Calculated properties

DFT (r2SCAN) gives Nb interstitial in a-Ta₄N (relaxed from the largest voids, mean over sites) (remark: a learned potential made the glass) a Bader charge of Nb (at rest) of 0.41 e, a Bader volume of Nb (at rest) of 16.1 Å³, a magnetic moment of Nb (at rest) of 0 μB and a distance from Nb to its nearest atom (at rest) of 2.31 Å. DFT (r2SCAN) gives niobium at the titanium position (NbTi) in RuTi (Pm-3m, #221) a Bader charge of Nb of 1.20 e, a magnetic moment of Nb of 0 μB, a relaxation volume of 2.7 Å³, a shortest Nb-Ru distance of 2.67 Å and a shortest Nb-Ti distance of 3.09 Å. DFT (r2SCAN) predicts that niobium at the nickel position (NbNi) in dinickel silicide (Ni₂Si) (Pnma, #62) (the lowest of the inequivalent sites) has a Bader charge of Nb of 1.09 e, a magnetic moment of Nb of 0 μB, a relaxation volume of 10.8 Å³, a shortest Nb-Si distance of 2.51 Å and a shortest Nb-Ni distance of 2.62 Å. DFT (r2SCAN) gives Nb migration by the vacancy mechanism in Ni2Al3 (P-3m1) (on Ni's site, paired with a vacancy of Ni) a Bader charge of Nb (in the lowest state) of -0.33 e, a magnetic moment of Nb (in the lowest state) of 0 μB, a relaxation volume (in the lowest state) of 8.2 Å³, a shortest Nb-Al distance (in the lowest state) of 2.59 Å and a shortest Nb-Ni distance (in the lowest state) of 2.81 Å. DFT (r2SCAN) predicts that niobium at an interstitial site (Nbᵢ) in nickel disilicide (NiSi₂) (Fm-3m, #225) has a Bader charge of Nb of 0.72 e, a magnetic moment of Nb of 0 μB, a relaxation volume of 17.7 Å³, a shortest Nb-Si distance of 2.50 Å and a shortest Nb-Ni distance of 2.80 Å. DFT (r2SCAN) gives Nb on Zr's site in ZrC (Fm-3m) a Bader charge of Nb of 1.91 e, a magnetic moment of Nb of 0 μB, a relaxation volume of -4.3 Å³ and a shortest Nb-C distance of 2.30 Å.